Simulation summary

At the r²SCAN level, MnCsF₅ (Pmc2₁) shows a max. atomic spin moment m_s of 2.800 μ_B.
At the EAM (force field) level, Al₂AgCo₂Ni (P4̄m2) (remark: doubtful: it relaxed to a cell whose proportions differ from the given one's by over 8%) shows a stiffness matrix element C44 of 29.89 GPa.
According to PBEsol, MgZnO2 (P3m1) has a hole eff. mass (directional harmonic avg.) of 1.015 m_0.
According to PBEsol, rock-salt magnesium oxide has a bulk modulus of 158 GPa. When it is measured, the bulk modulus is 160.3 GPa (periclase).
At the PBE+U level, FeLiRbO₂ (C2/m) shows a max. atomic spin moment m_s of 3.670 μ_B.
At the PET-OMAD-S (machine-learned potential) level, InBiS2 (P3m1) shows a stiffness matrix element C11 of 16.30 GPa, a stiffness matrix element C12 of 19.89 GPa, a stiffness matrix element C13 of 6.95 GPa, a stiffness matrix element C33 of 8.90 GPa and a stiffness matrix element C44 of -3.20 GPa.
According to PBE+U, CoLi₃Cs₂O₄ (Ibam) has a max. atomic spin moment m_s of 2.930 μ_B.
According to HSE06, zircon gadolinium vanadate (+2% biaxial strain parallel to (110)) has a net magnetization of 1.17 μB/atom.
At the PET-OMat-S (machine-learned potential) level, VWO₄ (I4̄m2) (initial space group I4̄m2) shows a mean atomic volume of 12.7 A^3/atom.
According to PBEsol, TiHfPb₂O₆ (P4/mmm) has a mean atomic volume of 13.1 A^3/atom.
At the PBEsol level, Sn₉Ge₃O₁₆ (C222) (remark: doubtful) shows a CBM effective mass of 0.45 m_0.
According to GW (G0W0 from PBE), strontium selenide (SrSe) (Fm3̄m) (at the lattice parameters of SrTe) has a calculated energy gap of 3.33 eV. Experimentally, unstrained SrSe (NaCl structure, Fm-3m) has a band gap of 3.81 eV (2 K, indirect, X-Gamma).